Crystal  Symmetry  Case  Functional  Remark  Result
Ba1 Li1 P1  P63/mmc, no. 194  -  r²SCAN + spin-orbit coupling  -  undoped conductivity over relaxation time (600 K) 2.1e-05 ×10¹⁸ per Ω m s
Ir1 Mg3 Pd2 Sn3  P-62m, no. 189  -  DFT-r2SCAN  -  field gradient Vzz (Ir) 15.6 ×10²¹ V/m²; field gradient's asymmetry (Ir) 0.00
Au1 Rb1 Se1  Pmma, no. 51  Au-197 Mossbauer data  r²SCAN+rVV10  -  quadrupole splitting (Au) -4.76 mm/s; field gradient Vzz (Au) -43.6 ×10²¹ V/m²; field gradient's asymmetry (Au) 0.42
Au2 Ca1 F12  C2, no. 5  n-type conduction  r²SCAN + spin-orbit coupling  The electrons are so heavy that they may hop rather than move in bands, which the calculation assumes  highest power factor over relaxation time (300 K) 9.5 ×10¹⁰ W/(m K² s); highest power factor over relaxation time (600 K) 9.2 ×10¹⁰ W/(m K² s); highest power factor over relaxation time (900 K) 7.6 ×10¹⁰ W/(m K² s)
3R-MoSe2  R3m  Se on Mo's site  DFT-HSE06  -  transition level above valence band (+1/0) 0.04 eV; transition level below conduction band (+1/0) 1.36 eV; transition level above valence band (0/-1) 0.59 eV; transition level below conduction band (0/-1) 0.82 eV; transition level above valence band (-1/-2) 1.26 eV; transition level below conduction band (-1/-2) 0.15 eV
Re6IrPd  P-6m2  -  DFT-r2SCAN  -  field gradient Vzz (Ir) -6.19 ×10²¹ V/m²; field gradient's asymmetry (Ir) 0.00; quadrupole coupling size (Ir) 122 MHz; highest NQR line (Ir) 61.1 MHz
Ag5 Au1 Zn2  Pbam, no. 55  -  DFT-r2SCAN  -  field gradient Vzz (Au) -8.13 ×10²¹ V/m²; field gradient's asymmetry (Au) 0.38; quadrupole coupling size (Au) 108 MHz; highest NQR line (Au) 55.0 MHz
Ba1 Mg1 P2 Sr1  Cmc21, no. 36  -  r²SCAN + spin-orbit coupling  -  undoped conductivity over relaxation time (600 K) 1.3e-05 ×10¹⁸ per Ω m s
Co8 Ta1 Zr3  R3m, no. 160  -  r²SCAN + spin-orbit coupling  -  magnetic anisotropy constant -0.15 MJ/m³; magnetic anisotropy energy -0.020 meV per magnetic atom
Au1 Cl4 Cs1  C2/c, no. 15  holes in the valence band  HSE06 + spin-orbit coupling  -  highest power factor over relaxation time (600 K) 19 ×10¹⁰ W/(m K² s)
Cs2Pa3OsO12  R-3m  189Os Mössbauer spectrum  DFT-r2SCAN  -  quadrupole coupling (Os) 17.44 mm/s; field gradient Vzz (Os) 24.5 ×10²¹ V/m²; field gradient's asymmetry (Os) 0.95
La2AlTe  Cmcm  -  r²SCAN+rVV10  -  states at Fermi level 0.39 per eV per atom; unenhanced Sommerfeld coefficient 3.72 mJ/(mol K²)
Sr(BrO3)2·H2O  C2/c, no. 15  holes in the valence band  HSE06 + spin-orbit coupling  The holes are so heavy that they may hop rather than move in bands, which the calculation assumes  highest power factor over relaxation time (300 K) 8.9 ×10¹⁰ W/(m K² s); highest power factor over relaxation time (600 K) 10 ×10¹⁰ W/(m K² s); highest power factor over relaxation time (900 K) 10 ×10¹⁰ W/(m K² s)
Ir2 Sc1 Zn1  P4/mmm, no. 123  -  DFT-r2SCAN  -  quadrupole coupling size (Ir) 65.5 MHz; highest NQR line (Ir) 32.8 MHz
Mn1 Ru1 Ti2  P4/mmm, no. 123  -  DFT-r2SCAN  -  shear modulus 61.9 GPa; Young's modulus 164 GPa; universal anisotropy index 1.4
F2 I2 Os1  Cmmm, no. 65  Os-189 Mossbauer data  r²SCAN+rVV10  -  quadrupole coupling (Os) -4.79 mm/s; field gradient Vzz (Os) -6.72 ×10²¹ V/m²; field gradient's asymmetry (Os) 0.35